With rev-vdW-DF2, we obtain for Co/Si-terminated CoSi2(110) with one Si atom 1.9 Å below the surface replaced by Ga a height of Ga relative to the top atomic plane of the clean surface of -1.87 Å, a deviation of the gallium atom from the regular lattice position of 0.01 Å, a r(Ga–nearest Co) of 2.40 Å, a r(Ga–nearest Si) of 2.61 Å, a Bader charge on Ga of 0.43 e and a maximum displacement of the host atoms of 0.11 Å.

With rev-vdW-DF2, we obtain for the Ga_Si defect 0.7 Å beneath the Si/Ti-terminated (210) surface of TiSi (axes labelled so that b < c < a) a height of Ga relative to the top atomic plane of the clean surface of -0.52 Å, a deviation of the gallium atom from the regular lattice position of 0.16 Å, a r(Ga–nearest Si) of 2.41 Å, a r(Ga–nearest Ti) of 2.54 Å, a Bader charge on Ga of -0.80 e and a maximum displacement of the host atoms of 0.08 Å.